Simulation summary

Within PBEsol+D4, CsHSe (space group P2₁/m) is found to have an E_f of -0.70 eV per atom. As measured, CsHSe (Pm-3m) has a formation enthalpy of -36.7 kcal/mol (298 K).

Within r²SCAN+D3(BJ), WMo₅Al₂ (space group P4̄m2) (remark: doubtful: it includes the strain energy of another functional's geometry) is found to have an E_f of -0.23 eV per atom.

Ge2Sb2Te3S2 (space group Cm) was studied in PBEsol, where its E_f equals -0.10 eV per atom.

In4SiS4 (space group Cc) was studied in PET-OMat-S (machine-learned potential) (remark: doubtful: it relaxed to a cell whose proportions differ from the given one's by over 8%), where its E_f equals -0.45 eV per atom.

YBiIn₂O₆ (space group P6̄m2) was studied in r²SCAN, where its E_f equals -2.19 eV per atom.

Within PET-OMAD-S (machine-learned potential), Cs₃Rb₂AuSbP (space group R3m) is found to have an E_f of -0.41 eV per atom.

Within SevenNet-0 (machine-learned potential), AlSnO₃ (space group P3̄1m) is found to have an E_f of -2.17 eV per atom.

Within MS1, CrPt9Ag2 (space group P4/mmm) (remark: doubtful: it includes the strain energy of another functional's geometry) is found to have an E_f of -0.09 eV per atom.

Within revTPSS, NiAgB₂F₈ (space group P3̄m1) (remark: doubtful: it includes the strain energy of another functional's geometry) is found to have an E_f of -2.03 eV per atom.

Within r²SCAN+D3(BJ)-ATM, C₆H₄BClF₃NO₂ (space group C2/c) is found to have an E_f of -0.84 eV per atom.

SrZn₇O₈ (space group P3m1) was studied in PBEsol, where its E_f equals -1.60 eV per atom.

Within MACE-MPA-0 (machine-learned potential), Hf₄IrNi₃ (space group R3̄m) is found to have an E_f of -0.58 eV per atom.

Within PBEsol, Y₂Hf₂Co₃ (space group R3̄m) is found to have an E_f of -0.31 eV per atom.

Within HSE06, Ge₂PtSe₂Te₂ (space group C2/m) (remark: doubtful: it includes the strain energy of another functional's geometry) is found to have an E_f of -0.30 eV per atom.

MnIrCoGe (space group F4̄3m) was studied in r²SCAN, where its E_f equals -0.36 eV per atom.

Within PET-OMAD-S (machine-learned potential), Ta₂MoSi₂C₅ (space group P3m1) (P3m1 ordered phase, 21% dissimilar pairs) is found to have an E_f of 0.13 eV per atom.

Within PBEsol, Sr4TeSe3 (space group P4/mmm) is found to have an E_f of -1.96 eV per atom.

LaPdInGa₂ (space group Imm2) was studied in r²SCAN, where its E_f equals -0.75 eV per atom.

Within optB88-vdW, WIrNi4 (space group F-43m) (remark: doubtful: it includes the strain energy of another functional's geometry) is found to have an E_f of -0.09 eV per atom.

W₃NP (space group I4/mcm) was studied in LDA (remark: doubtful: it includes the strain energy of another functional's geometry), where its E_f equals -0.22 eV per atom.

Within HSE06, LaAu2Hg2 (space group I4/mmm) is found to have an E_f of -0.51 eV per atom.

Within WC, rock-salt GaP is found to have an E_f of -0.06 eV per atom. Measurements on GaP (F-43m) find a formation enthalpy of -0.523 eV/atom.

HfPd2In (space group P4/mmm) was studied in PBEsol, where its E_f equals -0.57 eV per atom.

Within PET-OMat-S (machine-learned potential), Fe₂PtNi₄ (space group Imm2) is found to have an E_f of -0.07 eV per atom.

Co4VGe (space group Pmc21) was studied in WC (remark: doubtful: it includes the strain energy of another functional's geometry), where its E_f equals -0.20 eV per atom.

Within r²SCAN, ZrSiGe₂ (space group Pmm2) is found to have an E_f of 0.32 eV per atom.

Within PBEsol, Fe₂Si₈As₃P₅ (space group P1) (P1 ordered phase, 47% dissimilar pairs) is found to have an E_f of -0.27 eV per atom.

Within RPA@PBEsol, MoCr4Al (space group F-43m) (remark: doubtful: it includes the strain energy of another functional's geometry) is found to have an E_f of -0.01 eV per atom.

CuTlSe₂ (space group P4̄m2) was studied in PBEsol, where its E_f equals -0.20 eV per atom. Experimentally, CuTlSe2 (I-42d) has a formation enthalpy of -97.2 kJ/mol, or -0.252 eV/atom (298 K, EMF).

Within SCAN, Ti3Ge (space group Pm-3n) (remark: doubtful: it includes the strain energy of another functional's geometry) is found to have an E_f of -0.46 eV per atom.

Within r²SCAN+D3(BJ), CH3Cl (space group Cmc21) is found to have an E_f of -0.33 eV per atom.

Within MACE-MPA-0 (machine-learned potential), HgMg₃STe₃ (space group R3m) is found to have an E_f of -0.79 eV per atom.